Simulation summary

Crystal, System, Theory, Remark, Result
hydroxylated monoclinic HfO2(-111) slab carrying 2.3 bridging and 2.3 terminal OH groups per square nanometer, "band of the bend of OH bonded to two Hf (one mode per cell) at the reacting site after the step O-MoF5* + H2O → O-MoF4(OH)* + HF (earlier: MoF6 binds at O-H and loses F as HF), supercell cross-section 1.3 nm²", rev-vdW-DF2, "such values missed their lab check in r2SCAN+rVV10; other bonds also changed, which the equation doesn't show; the product may have lower forms", harmonic frequency ω 729 1/cm
"α-cristobalite SiO2(101) with 4.9 F per square nanometre, onto which 4.9 HF per square nanometre were added", "recoil ejection of H from the surface, kick along the outward normal to the H atom and not to its ligands, which has 1 H-F bond to the surface or its ligands and lies 1.16 Å below the highest atom, 1.63 nm² cell at 0 K", HSE06 on r2SCAN geometries, not checked against measurements, unrelaxed removal energy of neutral H (all atoms fixed) 6.51 eV